Simulation summary

1. antipolar orthorhombic (Pbca) HfO2 with Si on 6.25% of the cation sites, clamped to the polar phase's (111) plane at -1% biaxial strain, in its own lowest orientation, one quasi-random Hf30Si2O64 cell: HSE06 on r2SCAN+rVV10 geometries (remark: not checked against measurements) HOMO offset relative to the polar Pca2_1 film, with levels aligned at the anions 0.10 eV, lowest unoccupied level relative to that of the polar Pca21 film, aligned at the anions -0.36 eV
2. ZrO2:Te (Pca2₁, Te on 3.12% of cation sites), fully relaxed (zero stress), one Zr31TeO64 SQS realization, single ferroelectric domain, Voigt axes 1 ∥ long lattice vector and 3 ∥ P counted from fluorite: DFT (PBEsol) (remark: not checked against measurements) elastic tensor component C44 82 GPa, elastic tensor component C55 85 GPa, elastic tensor component C66 117 GPa
3. Co/Si-terminated CoSi(100) with adsorbed SiFI3: optB88-vdW//rev-vdW-DF2 (remark: the same calculation in rev-vdW-DF2 missed its lab check) energy of adsorption (negative = exothermic) -2.85 eV, formation energy referenced to gas-phase HF, SiH4, HI and H2 -6.12 eV
4. bare Ru(0001), reaction [C2H3O2]* + Hf(NMe2)4 → NMe2* + [C2H3O2]Hf(NMe2)3* (Hf(NMe2)4 = tetrakis(dimethylamido)hafnium) at a full inhibitor layer of acetic acid (bound by AcOH → C2H3O2* + ½ H2; 7.6 per nm²), less one molecule per cell,, 1.57 nm² cell: r2SCAN+rVV10 (remark: not checked against measurements) ΔETS (vs. separated reactants) 1.29 eV, ΔE‡ (from the adsorbed state) 1.91 eV
5. amorphous In-Ga-Zn oxide (In:Ga:Zn = 1:1:4), O atom (bonded to 2 In and 1 Zn; 3.21 Å from the defect) at an O vacancy holding one H (charge +1; as H on metal; the missing O was bonded to 1 In and 2 Zn; nearest metals Zn at 1.8 Å, In at 2.0 Å, Zn at 3.0 Å, Zn at 3.1 Å and Ga at 3.1 Å): r2SCAN meta-GGA (remark: such values missed their lab check; a learned potential made the glass) ¹⁷O QCC (C_Q) 6.21 MHz, quadrupole asymmetry parameter η 0.51
6. MgSiO3 (amorphous), reaction Si-O + H2O → Si-OH + H-O of one molecule with one Si-O bond, one scissile bond (1.6 Å, chosen for a low TS), attacked Si center bound to 4 O, leaving-group O to 1 Si and 3 Mg at 116°, 118° and 139° to the scissile bond: r2SCAN+rVV10 (remark: a learned potential made the glass; other bonds change too; rough, as the saddle's unstable mode wasn't resolved; the attacked bond doesn't fully break; counted from a lower form of the glass) ZPE(TS) − ZPE(free gas) − ZPE(empty glass) 0.08 eV
7. a-In-Zn-O (cation ratio In:Zn = 5:1), O atom (bonded to 4 In; to 3 In without the defect; 2.31 Å from the defect) at an O vacancy (charge +2; the missing O was bonded to 4 In; nearest metals In at 2.1 Å, In at 2.2 Å, In at 2.3 Å, In at 2.3 Å and In at 3.4 Å): HSE06 on r2SCAN geometries (remark: such values missed their lab check; a learned potential made the glass; includes a lasting rearrangement of the glass) ¹⁷O QCC (C_Q) 4.57 MHz
8. electron-induced dipolar dissociation of gaseous RhH(PF3) into H⁻ and Rh(PF3)⁺: ωB97M-V//ωB97X-D3(BJ) (remark: not checked against measurements; unsure, as CCSD(T) disagrees) thermochemical threshold at 0 K 9.62 eV
9. hydroxylated monoclinic HfO2(-111) surface with terminal and bridging OH densities of 2.3 and 2.3 nm⁻², respectively, reaction OH* + aniline → NHPh* + H2O (surface group's replacement), 1.31 nm² slab cell: RPBE//r2SCAN+rVV10 (remark: not checked against measurements; a higher saddle may lie on the way; the barrier may be largely the molecule's release from another site) transition-state energy relative to the adsorbed state 0.92 eV, relative energy of the transition state (zero = separated reactants) 0.53 eV, reverse activation energy from the adsorbed products 0.26 eV, effective energy barrier including the desorption step (largest climb from any state to any later state) 1.13 eV
10. antiparallel 2L HfS2 at the AbC AcB → AbC BaC sliding midpoint, atomic planes listed from the bottom, A/B/C for anions and a/b/c for cations: rev-vdW-DF2 (remark: not checked against measurements; sensitive to the choice of valence shells) energy measured from that of the AbC AcB stacking sequence 11.74 meV per unit cell, interlayer spacing d (between the facing atomic planes) 3.101 angstrom
11. Te-substituted GaN (P63mc, N-site dopant fraction 2.78%, dopant concentration 1.2×10²¹ cm⁻³), periodically repeated neutral dopants, lattice constants fixed at the undoped r2SCAN values, no SOC: LAK on r2SCAN geometries (remark: not checked against measurements) root-mean-square matrix element for electron scattering by dopants, multiplied by the cell volume, at wavevector transfer 0.61 Å⁻¹ and 1.21 eV from the band edge 98 eV Å³
12. Ga-doped polar orthorhombic ZrO2 (Pca2₁) with Ga on 6.25% of cation sites and charge-compensating vacancies on 1.56% of O sites, unstressed, one Zr30Ga2O63 SQS, uniform polarization inversion, SA-type oxygen displacement across the cation planes, Pbcm structure on the path: r2SCAN+rVV10 transition-state cell volume normalised by the number of cation sites 32.87 Å³, calculated band-gap energy (at the transition state) 3.8 eV
13. H2S(ads) on bare monoclinic-phase ZrO2(-111), adsorbed as the whole molecule, 0.75 per square nanometre: rev-vdW-DF2//r2SCAN+rVV10 (remark: not checked against measurements; at best metastable, as a reacted form is lower in r2SCAN+rVV10) adsorption energy, defined as E(adsorbate/surface) − E(surface) − E(free adsorbate) -0.75 eV
14. gaseous MoH2(CH3)Cp: ωB97M-V//ωB97X-D3(BJ) ET − ES 25.5 kJ/mol
15. bond scission of adsorbed CH3C(O)N that gives CH2C(O)N* and H* on copper (111): RPBE//rev-vdW-DF2 activation barrier relative to the adsorbed reactant 2.17 eV
16. transition state of the gas-phase protolysis Ir(EtCp)(cod) + HCl → Ir(cod)Cl + EtCpH, singlet path; EtCpH: 1-ethylcyclopentadiene, cod: 1,5-cyclooctadiene: ωB97X-D3(BJ) forming H–C bond length 1.20 angstrom, H–C Mayer bond order (forming bond) 0.68
17. non-polar orthorhombic (Pbcn) HfO2 with Sr on 3.12% of the cation sites and compensating vacancies on 1.56% of the O sites, clamped to the polar phase's (001) plane at -1% biaxial strain, in its own lowest orientation, one quasi-random Hf31SrO63 cell: r2SCAN+rVV10 (remark: not checked against measurements) relative energy with respect to the ferroelectric Pca2_1 film 71.4 meV per formula unit
18. Si0.5Ge0.5(100) 2×1 with a single H bonded to each dimer atom, etch step (*Ge)2(*SiH)GeH + HCl(g) → (*Ge)2GeHCl + *SiH2 (HCl breaking the Ge-Si dimer bond), lateral cell area of 1.22 nm²: HSE06-D3(BJ)//r2SCAN+rVV10 (remark: not checked against measurements; one random arrangement of the alloy) binding energy of the reactant on the surface before reaction (negative if bound) -0.18 eV, reaction energy from the separated reactants to the product -0.72 eV
19. the gas-phase dissociative ionization e⁻ + SiCl2(NHMe2) → SiCl(NHMe2) + Cl⁺ + 2 e⁻: r2SCAN-D4//ωB97X-D3(BJ) (remark: not checked against measurements) thermochemical threshold at 0 K 17.42 eV
20. a-InGaZnO4, In atom (bonded to 6 O; 3.17 Å from the defect) at interstitial H (charge -1; as H on metal; nearest metals Zn at 1.8 Å, In at 2.0 Å, Ga at 2.8 Å, Ga at 3.1 Å and In at 3.2 Å): HSE06 on r2SCAN geometries (remark: such values missed their lab check, which had only other elements; a learned potential made the glass; usually not the lowest form at this charge) ¹¹⁵In quadrupole coupling C_Q (eQV_zz/h) -275 MHz
21. clean (0001) surface of cobalt, surface Co atom (bonded to 12 Co; 1.9 Å below the surface's top heavy atom; one of 16 alike): RPBE ΔSCF on r2SCAN+rVV10 geometries (remark: about the mean of a spin-split line) ΔEB(Co 2p3/2) relative to the substrate line 0.09 eV
22. gas-phase dissociation GaCl3(NHMe2) → GaCl3 + HNMe2: PBE0-D3(BJ)//ωB97X-D3(BJ) (remark: not checked against measurements) ΔE_diss(0 K) 1.60 eV
23. amorphous InGaZnO_x (In/Ga/Zn molar ratio 10/1/1), O atom (bonded to 4 In at 2.21 to 2.23 Å), quenched, defect-free, sample ID 4: r2SCAN with semicore states (remark: such values missed their lab check; a learned potential made the glass) ¹⁷O QCC (C_Q) 2.57 MHz
24. (110) face of bare tungsten, ordered monolayer of the carboxylic acid C11H5F17O2 (R-COOH → RCOO* + ½ H2, R = 1H,1H,2H,2H-perfluorodecyl): optB88-vdW on rev-vdW-DF2 geometries (remark: this kind of calculation missed its lab check; at one density or more, a carboxylate has bent over, and binds through its carbon too) packing density with the lowest energy per molecule among 2.36, 2.83 and 3.54 2.83 molecules/nm²